ordered WSe1.25Te0.75 (#1), neutral selenium vacancy defect (site 3 of 5), 24-atom supercell, elemental reference states; rVV10; defect formation energy: 2.98 eV
ordered Mg0.4Hg0.4Zn0.2Te (#8); PBE+D3; calculated direct band gap: 0.692 eV
SnZr3C4 (#215); GLLB-SC; average electron effective mass: 0.30 m_e
InBi2SbTe6 (#6), nanosheet, layer count 2; PBEsol+D3(BJ) (remark: doubtful); ionization potential: 5.16 eV
AlHf6SiC4 (#187), neutral hafnium vacancy defect (site 1 of 3), 36-site supercell; DFT-PBE; D(E) averaged from about 0.4 eV below to about 0.4 eV above E_F: 0.276 states/eV per atom
InAl2P2As (P3m1); DFT-PBEsol; cell parameter a: 4.003 Å; length of lattice vector c: 9.865 Å; crystal density: 3.707 g/cm3; average nearest-neighbor distance ⟨d_NN⟩: 2.429 Å; shortest interatomic contact: 2.376 Å
NbSnS4 (P2/m); PBE+D3(BJ); volume: 21.1 A^3/atom
ordered ZrS1.5Te0.5 (#156), neutral zirconium vacancy defect (3-fold site), 24-site supercell; PBE+D3(BJ) (remark: doubtful); D(E) averaged from about 0.4 eV below to about 0.4 eV above E_F: 0.426 states/eV per atom